DFT results

r²SCAN+rVV10 gives P42/nmc tetragonal Hf0.5Zr0.5O2 containing 12.5% lutetium and 12.5% niobium on the metal sites (stress-free, one quasi-random Hf12Zr12Lu4Nb4O64 cell) a mean Born effective charge of Lu of 4.00 e, a mean Born effective charge of Hf of 5.35 e, a mean Born effective charge of Zr of 5.43 e, a mean Born effective charge of Nb of 5.97 e and a mean Born effective charge of O of -2.65 e.
r²SCAN+rVV10 predicts that polar orthorhombic (Pca21) Hf0.5Zr0.5O2 with Lu on 6.25% of the cation sites and compensating vacancies on 1.56% of the O sites ((001) film at -2% biaxial strain, one quasi-random Hf15Zr15Lu2O63 cell) has a mean Born effective charge of Lu of 3.87 e, a mean Born effective charge of Hf of 5.22 e, a mean Born effective charge of Zr of 5.31 e and a mean Born effective charge of O of -2.63 e.
r²SCAN+rVV10 predicts that Lu,Nb-codoped polar orthorhombic HfO2 (Pca2₁) with 3.12% Lu and 3.12% Nb on the cation sites (stress-free, one quasi-random Hf30LuNbO64 cell) has a mean Born effective charge of Lu of 3.92 e, a mean Born effective charge of Hf of 5.22 e, a mean Born effective charge of Nb of 6.16 e and a mean Born effective charge of O of -2.60 e.
r²SCAN+rVV10 predicts that P42/nmc tetragonal ZrO2 containing 12.5% lutetium and 12.5% niobium on the metal sites (stress-free, one quasi-random Zr24Lu4Nb4O64 cell) has a mean Born effective charge of Lu of 4.02 e, a mean Born effective charge of Zr of 5.47 e, a mean Born effective charge of Nb of 5.98 e and a mean Born effective charge of O of -2.68 e.
r²SCAN+rVV10 predicts that polar Pca2₁ ZrO2 containing Lu on 18.8% of cation sites together with compensating O-site vacancies on 4.69% of O sites (stress-free, one quasi-random Zr26Lu6O61 cell) (remark: the polar phase is strongly distorted) has a mean Born effective charge of Lu of 3.88 e, a mean Born effective charge of Zr of 5.29 e and a mean Born effective charge of O of -2.64 e.
r²SCAN+rVV10 gives m-phase Hf0.5Zr0.5O2 (P21/c) containing lutetium at 6.25% and tantalum at 6.25% of all cations (stress-free, one quasi-random Hf14Zr14Lu2Ta2O64 cell) a mean Born effective charge of Lu of 3.87 e, a mean Born effective charge of Hf of 5.19 e, a mean Born effective charge of Zr of 5.27 e, a mean Born effective charge of Ta of 6.27 e and a mean Born effective charge of O of -2.60 e.
r²SCAN+rVV10 gives Lu,Ta-codoped polar orthorhombic HfO2 (Pca2₁) with 3.12% Lu and 3.12% Ta on the cation sites (stress-free, one quasi-random Hf30LuTaO64 cell) a mean Born effective charge of Lu of 3.92 e, a mean Born effective charge of Hf of 5.21 e, a mean Born effective charge of Ta of 6.20 e and a mean Born effective charge of O of -2.60 e.